Calculated properties

GaBPSb (P3m1) by PET-OMAD-S (machine-learned potential) (remark: without LO-TO splitting) → highest zone-center phonon 662 cm⁻¹
ZrVB2 (P4/mmm) by SevenNet-l3i5 (machine-learned potential) (remark: without LO-TO splitting) → highest zone-center phonon 690 cm⁻¹
rock-salt SnAs, external pressure of 4.5 GPa by r2SCAN (remark: without LO-TO splitting) → highest zone-center phonon 109 cm⁻¹
B2 MgY (Pm-3m) by CHGNet 0.3.0 (machine-learned potential) (remark: without LO-TO splitting) → highest zone-center phonon 161 cm⁻¹
fluorite-type CoSi2 (Fm-3m), -1% uniaxial strain along [110] by GFN1-xTB (tight binding) (remark: without LO-TO splitting) → highest zone-center phonon 340 cm⁻¹
Ga2NP (P-4m2) by PBEsol (remark: without LO-TO splitting) → highest zone-center phonon 492 cm⁻¹
LaAl2As2 (P-3m1) by PBEsol (remark: without LO-TO splitting) → highest zone-center phonon 292 cm⁻¹
BAlN2 (R3m) by PBEsol (remark: without LO-TO splitting) → highest zone-center phonon 1022 cm⁻¹